First-principles data

anatase (titanium dioxide), nickel-on-titanium substitution, net spin 1 μB at charge +1 and 0 μB at charge 0
functional: DFT (r2SCAN)
remark: the same atoms are lower as another defect; from an extrapolated curve; such barriers missed their lab check, and real ones can be far lower
Marcus activation energy for electron capture by the defect in charge state +1: 0.53 eV